Within r2SCAN, YGa on BAs(110) is found to have an interfacial energy σ of -0.93 J/m².
the crystalline CrPd–a-ZrO2 interface, interfacial oxygen 4.5 nm⁻² was studied in r2SCAN (remark: a learned potential made the glass), where its workfunction of the detached gate metal equals 5.397 eV and its work per unit area to separate the interface without relaxation equals 3.078 J/m².
Within r2SCAN+rVV10, cubic Nb3Sn(111) on an orthorhombic Ag3PS4(010) substrate is found to have a minimum distance across the interface d_min of 2.39 Å and an interfacial dipole shift of -1.29 eV.
a-Ga0.8Nd0.2O1.5/1L-WSe2 was studied in r2SCAN with hybrid band edges (remark: a learned potential made the glass; this method failed its lab check; 4f levels left out), where its electron barrier height equals 0.267 eV and its hole barrier height equals 2.991 eV.
Within r2SCAN+rVV10, cubic RuAl(110) on a tetragonal BaTiO3(100) substrate is found to have a minimum distance across the interface d_min of 1.92 Å and an interfacial dipole shift of 0.23 eV.
Within r2SCAN, IrNb on amorphous ZrO2 (remark: a learned potential made the glass) is found to have a workfunction of the detached gate metal of 3.930 eV and a work per unit area to separate the interface without relaxation of 3.448 J/m².
Within r2SCAN+rVV10, tetragonal Sr2Nb5O9(001) on a cubic ZnS(110) substrate (remark: this method failed a lab check: work of separation) is found to have an interfacial work of separation of 0.62 J/m².
Within r2SCAN+rVV10, cubic Ta(110) on a tetragonal CdGeAs2(110) substrate (remark: this method failed a lab check: work of separation) is found to have an interfacial work of separation of 2.97 J/m².
cubic MgO(100) on a tetragonal MoO2(001) substrate was studied in r2SCAN+rVV10 (remark: an idealized interface; this method failed its lab check), where its frozen-ion inverse interfacial capacitance equals 2.9 m²/F and its excess equivalent oxide thickness Δteq at fixed ionic positions equals 1.0 Å.
Within r2SCAN+rVV10 with HSE06 band edges, trigonal GeO2(10-11) on top of cubic In2O3(100) is found to have a valence-band edge of the film above that of the substrate of -1.39 eV and a conduction-band edge of the film above that of the substrate of 1.44 eV.
a Ti2Pd3 contact on 6H-SiC(0001) was studied in r2SCAN, where its interfacial energy σ equals 1.39 J/m².
Within r2SCAN+rVV10, cubic Co2FeAl(110) on a monoclinic Ta2Se3(10-1) substrate is found to have an interfacial work of separation of 1.38 J/m², a minimum distance across the interface d_min of 2.30 Å and a work function of the film minus that of the substrate of 0.27 eV.
Within r2SCAN, Al in place of Si at the interface of SiO2 on Si(111), graded model (0.65×10¹⁴ per cm²) (remark: a nearly equal site gives another shift; an idealized interface; this method failed its lab check) is found to have an E(impurity at interface) − E(impurity in bulk Si) of -1.27 eV and a dopant-induced potential step at the SiO2/Si interface (positive when SiO2 bands rise relative to Si) of 0.61 eV.
a Tl contact on Ge(111) was studied in r2SCAN, where its interfacial energy σ equals 0.56 J/m².
cubic NdMg2(110) on a tetragonal ZnSnSb2(110) substrate was studied in r2SCAN+rVV10, where its minimum distance across the interface d_min equals 2.68 Å and its interfacial dipole shift equals -1.24 eV.
the Ta2C(01−11)–Pd(111) interface was studied in r2SCAN+rVV10, where its vertical distance across the interface equals 2.08 Å.
Within r2SCAN+rVV10, cubic GaP(110) on a cubic Gd2O3(110) substrate is found to have an interfacial work of separation of 1.57 J/m², a minimum distance across the interface d_min of 1.90 Å and an interfacial dipole shift of 2.94 eV.
cubic ScS(100) on an orthorhombic La3TaO7(001) substrate was studied in r2SCAN+rVV10, where its minimum distance across the interface d_min equals 2.00 Å and its interfacial dipole shift equals 0.41 eV.
Within r2SCAN+rVV10 with HSE06 band edges, cubic Ir(100) on orthorhombic ScAlN2(110) [wurtzite (10-10)] (remark: this method failed a lab check: a barrier's change between two metals on one substrate) is found to have a Schottky barrier height for electrons of 2.32 eV and a Schottky barrier height for holes of 1.89 eV.
rhombohedral Ba3W2O9(01-12) on a cubic CaS(100) substrate was studied in r2SCAN+rVV10, where its interfacial work of separation equals 0.56 J/m², its minimum distance across the interface d_min equals 2.28 Å and its interfacial dipole shift equals -0.31 eV.
Within r2SCAN, the largely disordered BeRe–a-Al2O3 interface (remark: a learned potential made the glass) is found to have a workfunction of the detached gate metal of 4.453 eV and a work per unit area to separate the interface without relaxation of 2.559 J/m².
tetragonal MgGeAs2(001) on top of cubic InP(100) was studied in HSE06 (remark: not checked against measurements), where its valence-band edge of the film above that of the substrate equals 0.24 eV and its conduction-band edge of the film above that of the substrate equals 0.38 eV.
a WN contact on InGaAs2(110) was studied in r2SCAN with HSE06 band edges (remark: this method failed its lab check), where its Schottky barrier height for electrons equals -0.30 eV and its Schottky barrier height for holes equals 0.82 eV.
Within r2SCAN, a ZrC contact on SiGe(001) is found to have an interfacial energy σ of 1.03 J/m².